DFT results

compound  space group  case  functional  remark  result
the reaction SiClOCH(CH2N(CH3)2)(CH3)* → SiOCH(CH2N(CH3)2)(CH3)* + Cl* on Si-terminated NiSi2(111)  -  -  harmonic transition-state theory on optB88-vdW//rev-vdW-DF2  the same calculation in rev-vdW-DF2 missed its lab check on barriers  log10 of the forward rate coefficient in s⁻¹ at 200 °C 10.4; log10 of the forward rate coefficient in s⁻¹ at 300 °C 10.9; log10 of the forward rate coefficient in s⁻¹ at 400 °C 11.2; log₁₀(k_−1/s⁻¹), reverse step, per site with θ = 1 for each reacting adsorbate, T = 300 °C 8.6
Ca3Al2Ge2  Immm  r2SCAN structure, axes a < b < c  r²SCAN  -  specific Sharvin conductance, (001) plane 0.0612 ×10¹⁵ S/m²; specific Sharvin conductance, (100) plane 0.261 ×10¹⁵ S/m²; specific Sharvin conductance, (010) plane 0.215 ×10¹⁵ S/m²; specific Sharvin conductance, (110) plane 0.253 ×10¹⁵ S/m²; specific Sharvin conductance, (101) plane 0.255 ×10¹⁵ S/m²; specific Sharvin conductance, (011) plane 0.211 ×10¹⁵ S/m²